rhombohedral Co<sub>3</sub>FeMnSc in #160 / GGA-PBEsol / alloy formation enthalpy from the F-43m parent compounds ScMnFe<sub>4</sub> and ScMnCo<sub>4</sub> -8.892 meV atom⁻¹ / Poisson's ratio ν<sub>H</sub> in the Hill approximation 0.308 / longitudinal sound speed in the polycrystalline material 5.729 km s⁻¹ / shear sound speed (polycrystalline) 3.017 km s⁻¹ / Θ<sub>D</sub> (elastic) 432.8 K